Simulation summary

LDA gives Cu$_{2}$ScYGe$_{2}$ in P3m1 an E$_{form}$ of -0.75 eV/atom.
SCAN+rVV10 predicts that RuLiBr$_{4}$ in I$\bar{4}$ has an E$_{form}$ of -0.70 eV/atom.